Relaxed structures from a DFT study of interstitial H in amorphous In-Sn oxide (In:Sn = 9:1)

They can include metastable forms and reference structures, such as a clean host or a free molecule. Learned potentials proposed many of the starting structures, and made any amorphous part.

A periodic cell (HIn54O93Sn6, charge +1), relaxed in r2SCAN:
154
Lattice="12.6085 0 0 0 12.6085 0 0 0 12.6085" pbc="T T T"
In 6.228 1.678 0.031
O 12.136 8.537 0.086
O 10.133 6.654 0.442
O 5.895 11.04 0.464
O 2.828 11.195 0.537
In 5.952 4.756 0.748
In 12.275 6.274 0.685
O 0.196 11.809 0.687
In 4.298 9.644 0.804
In 1.051 9.773 0.825
In 8.264 11.134 0.848
In 11.871 2.864 0.993
In 2.446 0.669 1.082
O 9.847 3.885 1.26
O 7.471 0.38 1.469
O 4.63 1.051 1.474
O 2.172 6.369 1.514
In 10.568 8.76 1.536
O 1.173 2.257 1.735
O 6.745 3 1.711
In 8.734 2.157 1.811
In 2.247 4.2 1.827
O 0.02 4.658 2.047
In 6.971 8.051 1.987
In 9.236 5.726 2.08
O 4.772 8.085 2.078
O 10.764 1.341 2.226
O 4.366 4.329 2.163
O 7.074 5.847 2.313
Sn 5.791 12.196 2.329
O 9.784 11.118 2.354
O 12.162 9.938 2.508
In 11.724 12.008 2.512
O 8.982 7.902 2.649
O 11.833 7.233 2.666
O 2.173 9.233 2.721
O 7.126 10.523 2.796
Sn 3.023 7.42 2.951
O 4.527 10.824 3.045
O 2.082 0.186 3.104
In 5.249 2.737 3.184
O 5.934 0.875 3.935
In 1.064 1.966 3.938
O 8.831 2.669 3.866
O 2.315 3.672 3.948
In 12.144 5.478 3.98
In 0.254 8.708 4.049
O 9.946 5.637 4.096
O 6.717 8.02 4.14
In 2.73 11.066 4.088
In 5.958 5.942 4.152
O 1.488 6.846 4.214
In 8.71 10.958 4.16
O 12.205 0.318 4.373
In 10.492 1.598 4.51
In 5.783 9.799 4.55
O 11.898 3.203 4.556
O 4.051 6.701 4.582
O 5.594 4.014 4.818
In 8.892 7.483 4.803
O 9.559 9.399 5.125
In 8.803 4.242 5.23
O 1.083 10.382 5.156
O 9.223 0.023 5.297
In 2.505 5.226 5.365
O 7.578 5.94 5.539
O 3.963 9.751 5.582
O 6.917 11.199 5.589
In 7.012 0.83 5.747
O 11.811 7.893 5.678
O 3.04 12.5 5.864
O 0.391 5.198 6.017
In 0.726 12.241 6.131
O 1.128 1.821 6.233
O 7.686 2.785 6.308
In 12.148 3.347 6.726
In 4.209 8.036 6.78
O 10.508 1.74 6.896
O 5.274 1.766 6.861
In 3.127 1.89 6.919
In 5.81 3.903 6.926
O 3.412 4.046 6.883
In 10.58 9.195 6.938
O 10.179 4.418 6.959
O 6.292 8.743 7.081
O 11.609 11.479 7.127
O 2.482 6.713 7.179
In 0.41 7.092 7.165
O 9.238 7.435 7.166
O 5.115 6.206 7.319
In 3.609 11.104 7.332
Sn 9.807 12.447 7.377
O 7.77 0.206 7.7
In 7.166 6.892 7.656
In 7.123 10.595 7.743
In 8.884 2.993 8.008
O 9.258 10.501 7.958
O 7.53 4.784 8.086
O 1.746 11.807 8.102
O 12.168 8.839 8.268
O 3.457 9.281 8.324
In 10.102 5.995 8.396
Sn 3.543 5.492 8.512
O 5.33 11.619 8.477
In 5.705 1.105 8.843
O 12.57 3.237 8.795
O 12.126 6.262 8.881
In 0.053 10.822 8.934
O 3.556 1.586 9.034
O 4.945 4.171 9.124
O 10.133 0.256 9.324
O 7.248 2.423 9.359
O 2.289 4.52 9.683
In 11.596 1.77 9.799
O 7.077 6.773 9.799
O 9.778 2.817 9.874
O 7.405 10.256 9.935
In 2.302 0.219 10.019
O 3.555 7.07 10.018
O 0.23 0.065 10.131
In 6.771 4.423 10.119
In 0.284 4.787 10.246
O 9.892 8.194 10.167
O 9.641 5.483 10.28
Sn 3.027 9.142 10.294
O 1.107 9.548 10.315
In 8.528 1.034 10.516
In 12.064 8.192 10.501
O 11.253 10.461 10.534
Sn 9.287 10.094 10.565
O 3.43 11.201 10.65
In 5.649 11.117 10.785
O 6.33 0.453 10.863
In 3.434 3.184 10.918
In 5.654 7.373 11.09
O 4.882 9.239 11.216
O 0.655 6.567 11.383
In 8.706 6.967 11.464
O 2.689 1.36 11.723
O 5.38 3.309 11.686
In 9.618 3.927 11.704
O 9.198 11.932 11.661
In 11.458 12.164 11.772
O 11.323 1.614 11.923
O 11.771 4.303 11.952
O 7.646 5 11.963
In 2.706 6.369 12.029
H 2.982 11.267 12.138
O 8.339 2.185 12.236
O 2.299 4.288 12.326
O 4.74 6.04 12.292
O 2.654 8.615 12.376
O 7.101 7.837 12.563
O 9.218 9.502 12.586

A periodic cell (HIn54O93Sn6, charge +1), relaxed in HSE06:
154
Lattice="12.6085 0 0 0 12.6085 0 0 0 12.6085" pbc="T T T"
In 6.251 1.679 0.016
O 12.15 8.506 0.097
O 9.24 9.557 0.153
O 10.119 6.625 0.441
O 5.848 11.042 0.487
In 12.25 6.225 0.642
O 2.787 11.224 0.552
In 5.925 4.729 0.724
O 0.139 11.764 0.715
In 4.263 9.673 0.795
In 1.02 9.77 0.852
In 11.89 2.857 0.959
In 8.36 11.214 0.985
In 2.514 0.715 1.095
O 9.844 3.883 1.212
O 7.454 0.409 1.46
O 4.669 1.044 1.459
O 2.211 6.364 1.519
In 10.593 8.646 1.558
O 1.194 2.267 1.711
O 6.786 3.009 1.683
In 8.765 2.158 1.791
In 2.254 4.207 1.809
In 6.951 8.03 1.948
O 0.015 4.647 2.01
O 4.359 4.207 2.111
In 9.203 5.683 2.061
O 4.761 8.138 2.068
O 10.8 1.377 2.199
O 7.04 5.841 2.289
Sn 5.8 12.19 2.324
O 12.089 9.908 2.527
O 9.761 11.315 2.526
In 11.723 12.008 2.539
O 8.951 7.854 2.623
O 11.85 7.191 2.659
O 2.162 9.253 2.695
O 7.138 10.569 2.818
Sn 3.015 7.447 2.94
O 2.146 0.261 3.12
O 4.527 10.861 3.091
In 5.329 2.725 3.169
O 8.864 2.686 3.838
O 5.964 0.871 3.929
In 1.066 1.996 3.925
O 2.221 3.757 3.929
In 12.148 5.451 3.946
O 9.937 5.622 4.067
In 5.96 5.949 4.144
O 6.695 8.033 4.109
In 0.265 8.726 4.056
In 2.745 11.134 4.107
O 1.497 6.911 4.218
In 8.688 10.952 4.26
O 12.225 0.343 4.362
In 10.494 1.591 4.489
O 4.044 6.65 4.506
In 5.768 9.807 4.533
O 11.891 3.195 4.561
O 5.621 4.017 4.793
In 8.859 7.463 4.75
O 9.562 9.335 5.089
O 1.091 10.44 5.111
In 8.801 4.237 5.217
O 9.214 0.054 5.321
In 2.492 5.262 5.357
O 7.585 5.946 5.512
O 3.989 9.737 5.622
O 6.901 11.183 5.604
O 11.855 7.951 5.706
In 7.008 0.822 5.757
O 3.052 12.5 5.898
O 0.371 5.217 5.988
In 0.732 12.261 6.146
O 1.15 1.831 6.223
O 7.686 2.776 6.276
In 12.146 3.35 6.71
O 10.511 1.738 6.914
O 5.273 1.773 6.866
In 3.13 1.899 6.933
In 5.796 3.892 6.899
O 3.42 4.058 6.857
O 10.155 4.388 6.94
In 4.238 8.065 6.855
In 10.543 9.145 6.937
O 2.481 6.722 7.186
In 0.414 7.101 7.168
O 9.239 7.392 7.205
O 6.315 8.727 7.161
O 11.637 11.534 7.154
O 5.102 6.22 7.322
In 3.613 11.108 7.357
Sn 9.807 12.454 7.365
O 7.759 0.227 7.702
In 7.172 6.867 7.669
O 9.232 10.529 7.76
In 7.134 10.594 7.764
In 8.854 2.964 7.989
O 7.479 4.753 8.05
O 1.747 11.784 8.115
O 12.108 8.833 8.302
In 10.132 5.937 8.367
O 3.455 9.296 8.354
Sn 3.537 5.489 8.504
O 5.346 11.6 8.492
In 5.712 1.083 8.836
O 12.537 3.236 8.776
O 12.132 6.235 8.85
In 0.031 10.818 8.934
O 3.561 1.547 9.02
O 4.918 4.175 9.131
O 10.109 0.226 9.324
O 7.234 2.411 9.36
In 11.577 1.748 9.749
O 2.281 4.494 9.65
O 9.762 2.783 9.842
O 7.046 6.727 9.802
In 2.308 0.202 10.026
O 3.544 7.068 10.027
O 7.492 10.32 9.977
O 0.235 0.066 10.117
In 6.75 4.399 10.094
In 0.293 4.783 10.222
O 9.619 5.444 10.235
O 9.886 8.211 10.308
Sn 3.026 9.155 10.309
O 1.107 9.538 10.286
In 8.525 0.998 10.508
In 12.066 8.21 10.52
O 11.239 10.474 10.565
O 3.439 11.198 10.673
Sn 9.294 10.077 10.771
In 5.678 11.107 10.819
O 6.345 0.44 10.862
In 3.425 3.19 10.918
In 5.653 7.37 11.097
O 4.893 9.234 11.2
O 0.649 6.561 11.367
In 8.688 6.882 11.443
O 2.689 1.368 11.714
O 5.368 3.292 11.68
In 9.622 3.886 11.664
O 9.238 11.948 11.743
In 11.486 12.191 11.77
O 11.354 1.631 11.88
O 11.768 4.307 11.917
O 7.633 4.958 11.933
In 2.704 6.388 12.034
O 8.358 2.158 12.215
H 2.953 11.289 12.166
O 2.311 4.316 12.308
O 4.741 6.072 12.326
O 2.645 8.641 12.367
O 7.139 7.842 12.527

A periodic cell (HIn54O93Sn6, charge +1), relaxed in r2SCAN:
154
Lattice="12.6085 0 0 0 12.6085 0 0 0 12.6085" pbc="T T T"
In 6.232 1.662 0.049
O 12.13 8.562 0.07
O 10.142 6.666 0.434
O 5.872 11.076 0.476
In 12.281 6.28 0.681
In 4.23 9.721 0.732
O 0.156 11.835 0.65
In 5.954 4.751 0.759
In 1.039 9.806 0.799
In 8.241 11.128 0.822
In 11.878 2.852 0.969
In 2.478 0.606 1.122
O 2.716 11.101 1.186
O 9.845 3.906 1.262
O 7.483 0.376 1.513
O 4.662 1.042 1.497
O 2.159 6.341 1.476
In 10.559 8.774 1.522
O 1.164 2.213 1.727
O 6.734 2.998 1.736
In 8.726 2.182 1.818
In 2.233 4.172 1.807
O 0.017 4.64 2.029
O 4.726 8.149 2.034
In 6.925 8.103 2.007
In 9.222 5.753 2.07
O 10.737 1.356 2.206
O 4.352 4.334 2.159
O 7.059 5.868 2.316
O 9.764 11.089 2.327
In 11.657 12.017 2.449
Sn 5.803 12.183 2.369
O 12.165 9.961 2.503
O 11.824 7.232 2.647
O 8.965 7.914 2.637
O 2.074 9.057 2.787
O 7.141 10.494 2.775
Sn 3.049 7.333 2.927
In 5.214 2.735 3.193
O 4.613 10.857 3.239
O 2.314 0.377 3.274
In 2.609 10.969 3.669
In 1.089 1.998 3.942
O 8.832 2.671 3.879
O 2.321 3.696 3.939
O 5.864 0.874 4.014
In 12.164 5.463 3.965
In 0.258 8.672 4.013
O 9.961 5.651 4.088
In 8.703 10.957 4.148
In 5.973 5.933 4.161
O 1.479 6.734 4.179
O 6.702 8.022 4.153
O 12.217 0.33 4.296
In 10.504 1.603 4.49
O 11.915 3.203 4.564
O 4.061 6.691 4.583
In 5.785 9.784 4.669
O 5.584 4.013 4.831
In 8.883 7.493 4.789
O 1.149 10.467 5.044
O 9.557 9.405 5.124
In 8.838 4.259 5.234
O 9.247 0.025 5.286
H 4.112 0.236 5.304
In 2.497 5.223 5.376
O 7.592 5.942 5.544
O 3.937 9.743 5.643
O 6.951 11.231 5.604
O 11.852 7.925 5.67
In 7.057 0.872 5.764
O 3.402 0.067 5.948
O 0.382 5.188 6.042
In 0.682 12.232 6.045
O 1.174 1.764 6.23
O 7.718 2.814 6.318
In 12.151 3.342 6.729
In 4.197 8.024 6.782
O 10.544 1.74 6.882
O 5.299 1.841 6.927
In 5.841 3.941 6.939
O 3.4 4.083 6.913
In 10.587 9.201 6.93
O 10.194 4.427 6.974
O 6.312 8.77 7.049
In 3.112 1.989 7.07
O 11.61 11.458 7.084
O 2.481 6.712 7.191
In 0.408 7.079 7.172
O 9.249 7.446 7.16
O 5.129 6.22 7.329
In 3.653 11.057 7.351
Sn 9.831 12.458 7.375
O 7.813 0.24 7.708
In 7.175 6.921 7.665
In 7.148 10.615 7.749
O 1.784 11.836 7.938
In 8.899 3.017 8.026
O 9.278 10.511 7.98
O 7.547 4.813 8.096
O 12.185 8.841 8.248
In 10.097 6.014 8.411
O 3.478 9.249 8.351
Sn 3.557 5.515 8.54
O 5.371 11.647 8.458
O 0.016 3.234 8.78
In 5.729 1.129 8.87
O 12.121 6.266 8.894
In 0.11 10.829 8.873
O 3.562 1.598 9.124
O 4.964 4.188 9.128
O 10.175 0.27 9.32
O 7.277 2.448 9.383
O 2.306 4.519 9.695
In 11.633 1.782 9.781
O 7.07 6.801 9.808
O 9.813 2.827 9.877
O 7.403 10.251 9.926
O 3.56 7.071 10.036
O 0.278 0.055 10.066
In 2.342 0.18 10.107
In 6.782 4.449 10.131
O 9.902 8.19 10.145
In 0.3 4.791 10.247
O 9.592 5.483 10.276
Sn 3.037 9.161 10.311
O 1.116 9.58 10.281
In 8.557 1.051 10.52
In 12.075 8.218 10.49
Sn 9.296 10.098 10.525
O 11.262 10.468 10.468
O 3.489 11.178 10.573
In 5.648 11.125 10.77
O 6.357 0.454 10.867
In 3.44 3.168 10.945
In 5.66 7.375 11.13
O 4.899 9.241 11.238
O 0.653 6.577 11.379
In 8.709 6.994 11.471
O 9.199 11.933 11.638
O 5.39 3.296 11.698
In 9.615 3.942 11.709
In 11.459 12.157 11.707
O 2.716 1.34 11.786
O 11.351 1.605 11.89
O 11.767 4.304 11.938
O 7.642 5.013 11.981
In 2.704 6.361 12.01
O 8.346 2.187 12.249
O 2.275 4.274 12.312
O 4.732 6.019 12.295
O 2.625 8.635 12.345
O 9.221 9.508 12.548
O 7.11 7.838 12.589

A periodic cell (HIn54O93Sn6, charge +1), relaxed in HSE06:
154
Lattice="12.6085 0 0 0 12.6085 0 0 0 12.6085" pbc="T T T"
In 6.256 1.664 0.036
O 12.134 8.531 0.072
O 9.238 9.568 0.117
O 10.124 6.641 0.439
O 5.829 11.08 0.502
In 12.251 6.237 0.638
In 5.929 4.724 0.739
In 4.192 9.762 0.726
O 0.094 11.79 0.662
In 0.999 9.805 0.809
In 11.894 2.85 0.937
In 8.322 11.209 0.955
In 2.539 0.67 1.123
O 9.84 3.904 1.214
O 2.672 11.145 1.214
O 7.459 0.41 1.505
O 4.697 1.04 1.484
O 2.203 6.335 1.482
In 10.578 8.669 1.541
O 1.177 2.232 1.702
O 6.778 3.009 1.709
In 8.758 2.181 1.799
In 2.241 4.179 1.788
O 0.01 4.641 1.993
In 6.903 8.079 1.971
O 4.71 8.216 2.037
O 4.344 4.204 2.11
In 9.193 5.711 2.057
O 10.772 1.389 2.175
O 7.027 5.862 2.296
Sn 5.804 12.182 2.368
O 12.091 9.937 2.508
O 9.73 11.28 2.497
In 11.652 12.023 2.467
O 11.842 7.205 2.639
O 8.933 7.875 2.615
O 2.049 9.077 2.749
O 7.136 10.543 2.807
Sn 3.037 7.366 2.917
In 5.298 2.72 3.179
O 2.361 0.465 3.271
O 4.585 10.915 3.281
In 2.565 11.038 3.562
O 8.876 2.693 3.85
In 1.087 2.031 3.932
O 2.209 3.791 3.919
In 12.186 5.449 3.933
O 5.908 0.875 4.005
In 0.263 8.688 4.009
O 9.96 5.642 4.06
O 6.678 8.036 4.129
In 5.976 5.939 4.158
O 1.479 6.794 4.183
In 8.678 10.948 4.248
O 12.235 0.352 4.284
In 10.507 1.595 4.478
O 4.053 6.635 4.5
O 11.907 3.196 4.571
In 5.756 9.797 4.633
In 8.851 7.474 4.739
O 5.604 4.016 4.808
O 1.171 10.527 4.973
O 9.56 9.341 5.094
In 8.847 4.255 5.22
O 9.234 0.052 5.31
H 4.084 0.221 5.308
In 2.489 5.264 5.369
O 7.604 5.944 5.518
O 6.928 11.204 5.626
O 11.91 7.995 5.701
O 3.994 9.703 5.713
In 7.053 0.858 5.779
O 3.41 0.074 5.987
O 0.365 5.212 6.022
In 0.701 12.243 6.048
O 1.194 1.771 6.223
O 7.722 2.805 6.281
In 12.152 3.347 6.713
O 10.55 1.734 6.901
O 5.302 1.85 6.936
In 5.834 3.929 6.912
O 3.401 4.092 6.888
In 4.254 8.044 6.894
In 10.558 9.155 6.929
O 10.174 4.391 6.958
In 3.118 2.001 7.075
O 11.642 11.502 7.1
O 2.492 6.723 7.204
In 0.422 7.093 7.176
O 9.265 7.398 7.206
O 6.35 8.734 7.164
O 5.127 6.21 7.337
In 3.662 11.057 7.359
Sn 9.833 12.458 7.363
O 7.808 0.262 7.711
In 7.199 6.885 7.692
O 9.256 10.536 7.788
In 7.161 10.603 7.772
O 1.787 11.799 7.939
In 8.869 2.978 8.003
O 7.505 4.775 8.069
O 12.132 8.833 8.285
In 10.141 5.947 8.383
O 3.482 9.27 8.395
Sn 3.55 5.502 8.533
O 5.386 11.623 8.477
O 12.585 3.241 8.764
In 5.734 1.103 8.863
O 12.138 6.246 8.871
In 0.087 10.823 8.869
O 3.563 1.565 9.109
O 4.934 4.185 9.143
O 10.153 0.242 9.319
O 7.261 2.43 9.383
In 11.613 1.762 9.726
O 2.295 4.487 9.66
O 9.793 2.793 9.843
O 7.04 6.743 9.822
O 0.286 0.054 10.046
O 3.549 7.064 10.048
O 7.487 10.31 9.97
In 2.348 0.165 10.107
In 6.761 4.417 10.111
In 0.312 4.787 10.231
O 9.59 5.447 10.238
O 9.892 8.208 10.289
Sn 3.033 9.176 10.332
O 1.113 9.576 10.261
In 8.55 1.016 10.509
In 12.075 8.232 10.502
O 11.24 10.482 10.494
O 3.499 11.181 10.615
Sn 9.301 10.079 10.734
In 5.675 11.113 10.8
O 6.366 0.442 10.867
In 3.436 3.169 10.935
In 5.66 7.374 11.14
O 4.904 9.236 11.235
O 0.654 6.573 11.368
In 8.69 6.901 11.454
O 5.377 3.281 11.696
In 9.62 3.898 11.668
O 9.232 11.951 11.717
In 11.479 12.188 11.694
O 2.713 1.348 11.769
O 11.388 1.627 11.842
O 11.766 4.312 11.909
O 7.632 4.968 11.953
In 2.705 6.373 12.016
O 8.366 2.159 12.227
O 2.292 4.296 12.29
O 4.735 6.062 12.343
O 2.611 8.675 12.348
O 7.146 7.843 12.557

A periodic cell (HIn54O93Sn6, charge +1), relaxed in r2SCAN:
154
Lattice="12.6085 0 0 0 12.6085 0 0 0 12.6085" pbc="T T T"
In 6.206 1.651 0.001
O 12.165 8.592 0.093
O 5.913 11.053 0.443
O 10.229 6.675 0.509
In 5.966 4.765 0.721
In 4.228 9.72 0.748
O 0.113 11.868 0.68
In 12.413 6.486 0.822
In 1.072 9.873 0.817
O 2.743 11.137 0.762
In 8.214 11.08 0.754
In 11.858 2.756 0.98
In 2.459 0.572 1.082
O 9.908 3.879 1.188
O 2.171 6.346 1.449
O 7.504 0.357 1.454
O 4.657 1.036 1.468
In 10.546 8.834 1.542
O 1.176 2.229 1.72
O 6.739 3.008 1.674
In 8.718 2.158 1.794
In 2.213 4.189 1.914
O 0.002 4.667 1.947
O 4.75 8.105 1.988
In 6.955 8.087 2.011
O 4.328 4.281 2.07
In 9.257 5.741 2.078
O 10.706 1.335 2.281
O 7.082 5.838 2.303
O 9.769 11.035 2.266
Sn 5.821 12.177 2.323
O 12.177 9.961 2.512
In 11.675 12.006 2.503
O 11.851 7.272 2.732
O 8.984 7.915 2.662
O 2.151 9.171 2.8
O 7.138 10.473 2.764
Sn 3.05 7.398 2.914
In 5.221 2.708 3.122
O 4.574 10.837 3.108
O 2.161 0.242 3.166
O 5.986 0.889 3.908
In 1.072 1.93 3.939
O 8.806 2.705 3.87
O 2.32 3.644 3.971
In 12.156 5.456 3.972
In 0.3 8.722 4.041
O 9.955 5.644 4.082
O 1.509 6.744 4.145
O 6.713 8.009 4.147
In 8.715 10.954 4.116
In 2.746 11.063 4.078
In 5.992 5.942 4.16
O 12.192 0.306 4.359
In 10.481 1.61 4.497
O 11.916 3.212 4.505
O 4.072 6.695 4.556
In 5.789 9.795 4.583
O 5.514 4.014 4.744
In 8.911 7.489 4.826
O 9.516 9.427 5.173
O 1.103 10.388 5.163
O 9.21 0.023 5.258
In 8.841 4.26 5.257
In 2.508 5.218 5.364
O 7.581 5.928 5.575
O 11.818 7.923 5.644
O 3.963 9.746 5.595
O 6.945 11.201 5.572
In 7.048 0.854 5.72
O 3.027 12.478 5.9
O 0.402 5.2 6.006
In 0.719 12.23 6.121
O 1.112 1.805 6.209
O 7.599 2.9 6.363
In 12.153 3.339 6.695
O 5.244 1.72 6.828
O 10.454 1.762 6.801
In 5.675 3.849 6.828
In 4.226 8.024 6.759
In 3.088 1.826 6.944
O 3.38 4.015 6.898
O 10.242 4.42 6.926
O 6.305 8.726 7.044
In 10.579 9.194 6.958
In 0.41 7.118 7.115
O 11.589 11.48 7.112
O 2.502 6.692 7.159
O 9.269 7.433 7.166
O 5.164 6.168 7.281
In 3.581 11.087 7.376
Sn 9.835 12.481 7.399
O 7.804 0.228 7.664
In 7.198 6.902 7.673
In 7.125 10.59 7.7
In 8.949 2.977 7.994
O 9.272 10.513 8.07
O 1.714 11.856 8.123
O 12.199 8.881 8.238
O 7.981 4.937 8.329
O 3.437 9.237 8.301
O 5.367 11.634 8.385
Sn 3.578 5.506 8.506
In 9.999 5.933 8.49
O 12.606 3.212 8.724
In 5.752 1.092 8.802
O 12.09 6.336 8.803
In 0.044 10.863 8.943
O 5.049 4.16 8.988
O 3.564 1.581 9.068
O 10.205 0.379 9.311
O 7.292 2.427 9.318
O 2.358 4.577 9.769
O 7.093 6.798 9.822
O 9.819 2.899 9.886
O 7.315 10.154 9.872
O 3.576 7.074 9.98
In 2.302 0.168 10.105
In 11.708 1.942 10.091
In 6.808 4.418 10.094
In 0.223 4.856 10.055
O 9.874 8.165 10.087
O 0.222 0.106 10.231
Sn 3.026 9.169 10.287
O 1.092 9.551 10.303
Sn 9.234 10.07 10.409
O 3.511 11.17 10.429
In 8.585 1.065 10.517
O 10.117 5.569 10.54
In 12.048 8.192 10.477
O 11.215 10.429 10.478
In 5.634 11.115 10.739
O 6.323 0.454 10.82
In 3.508 3.085 10.79
In 5.684 7.39 11.128
O 4.877 9.235 11.25
O 0.6 6.479 11.415
In 8.798 6.997 11.521
O 9.083 11.856 11.536
O 5.401 3.309 11.62
O 12.277 3.619 11.619
O 2.712 1.376 11.747
In 9.585 3.917 11.705
In 11.37 12.08 11.747
O 7.696 5.029 11.919
In 2.699 6.391 11.947
O 10.972 1.453 12.065
H 1.392 3.888 12.115
O 8.266 2.212 12.214
O 4.712 5.953 12.194
O 2.623 8.569 12.319
O 2.309 4.179 12.357
O 9.222 9.455 12.49
O 7.129 7.76 12.607

A periodic cell (HIn54O93Sn6, charge +1), relaxed in HSE06:
154
Lattice="12.6085 0 0 0 12.6085 0 0 0 12.6085" pbc="T T T"
O 9.216 9.503 0.028
O 12.174 8.589 0.117
O 10.218 6.661 0.506
O 5.908 11.054 0.468
In 5.938 4.736 0.697
In 4.213 9.752 0.726
O 0.069 11.845 0.706
In 12.394 6.481 0.808
O 2.715 11.148 0.807
In 11.87 2.767 0.949
In 1.054 9.881 0.861
In 8.254 11.14 0.868
In 2.494 0.594 1.1
O 9.9 3.875 1.143
O 2.182 6.343 1.443
O 7.492 0.387 1.474
O 4.686 1.024 1.453
O 6.761 3.012 1.646
In 10.559 8.798 1.59
O 1.173 2.235 1.708
In 8.735 2.163 1.786
In 2.211 4.188 1.889
O 12.6 4.676 1.921
O 4.313 4.177 2.017
In 6.933 8.054 1.974
O 4.738 8.152 1.966
In 9.246 5.718 2.06
O 10.712 1.351 2.263
O 7.06 5.828 2.279
Sn 5.823 12.179 2.333
O 9.764 11.077 2.375
O 12.154 9.953 2.538
In 11.656 12.007 2.525
O 8.952 7.886 2.637
O 11.852 7.267 2.729
O 2.145 9.179 2.789
O 7.137 10.52 2.795
Sn 3.04 7.415 2.89
In 5.272 2.698 3.104
O 2.225 0.317 3.186
O 4.572 10.872 3.151
O 5.996 0.893 3.912
In 1.07 1.959 3.932
O 8.834 2.724 3.852
O 2.236 3.719 3.946
In 12.165 5.45 3.949
O 9.95 5.637 4.056
In 5.989 5.94 4.146
O 1.503 6.789 4.139
O 6.684 8.015 4.116
In 0.322 8.734 4.054
In 2.756 11.124 4.089
In 8.702 10.935 4.188
O 12.208 0.327 4.345
In 10.482 1.607 4.488
O 11.909 3.208 4.51
O 4.058 6.632 4.458
In 5.778 9.801 4.571
O 5.532 4.01 4.717
In 8.874 7.469 4.776
O 9.523 9.358 5.144
O 1.122 10.439 5.13
In 8.84 4.258 5.247
O 9.206 0.031 5.259
In 2.494 5.254 5.347
O 7.586 5.931 5.543
O 3.992 9.732 5.636
O 6.934 11.185 5.585
In 7.042 0.843 5.726
O 11.873 7.98 5.679
O 3.031 12.483 5.933
O 0.387 5.217 5.983
In 0.731 12.25 6.131
O 1.13 1.814 6.202
O 7.585 2.899 6.338
In 12.151 3.344 6.676
O 5.231 1.711 6.838
O 10.444 1.752 6.796
In 5.659 3.825 6.793
In 4.258 8.06 6.845
O 3.38 4.029 6.863
O 10.227 4.383 6.903
In 3.085 1.837 6.964
In 10.543 9.136 6.966
In 0.41 7.112 7.131
O 6.334 8.717 7.119
O 11.635 11.543 7.142
O 2.504 6.704 7.165
O 9.275 7.384 7.205
O 5.156 6.196 7.265
In 3.593 11.097 7.39
Sn 9.838 12.474 7.383
O 7.799 0.26 7.652
In 7.21 6.88 7.682
In 7.15 10.592 7.712
O 9.262 10.543 7.877
In 8.923 2.934 7.972
O 1.731 11.832 8.15
O 7.985 4.914 8.311
O 12.143 8.869 8.284
O 3.445 9.264 8.338
O 5.383 11.617 8.407
Sn 3.589 5.499 8.482
In 10.011 5.854 8.467
O 12.589 3.218 8.698
In 5.756 1.079 8.8
O 12.082 6.291 8.781
O 5.07 4.168 8.922
In 0.024 10.861 8.94
O 3.562 1.569 9.076
O 10.175 0.36 9.306
O 7.285 2.412 9.318
O 2.381 4.547 9.728
O 7.061 6.755 9.819
O 9.812 2.877 9.856
O 7.41 10.229 9.903
In 0.263 4.851 10.033
O 3.568 7.064 9.979
In 2.307 0.146 10.112
In 11.703 1.949 10.057
In 6.799 4.4 10.055
O 0.224 0.12 10.22
O 9.875 8.189 10.222
Sn 3.027 9.183 10.305
O 1.094 9.554 10.284
In 8.579 1.029 10.505
O 10.076 5.526 10.517
In 12.052 8.218 10.503
O 11.2 10.458 10.505
O 3.528 11.171 10.486
Sn 9.243 10.053 10.629
O 6.335 0.441 10.82
In 3.475 3.067 10.808
In 5.662 11.105 10.751
In 5.679 7.376 11.131
O 4.899 9.228 11.233
O 0.594 6.489 11.403
In 8.782 6.909 11.507
O 5.376 3.29 11.594
O 12.349 3.611 11.587
O 9.12 11.881 11.631
In 9.549 3.867 11.674
In 11.397 12.122 11.747
O 2.703 1.358 11.751
O 7.665 4.98 11.89
In 2.694 6.412 11.949
O 10.994 1.491 12.037
H 1.368 3.918 12.09
O 8.269 2.175 12.198
O 4.702 5.975 12.223
O 2.29 4.201 12.331
O 2.629 8.59 12.308
In 6.214 1.649 12.595
O 7.156 7.75 12.573
